1. HfZnAlGe (Pmmm), (110) surface: r²SCAN surface energy per unit area 1.13 J/m²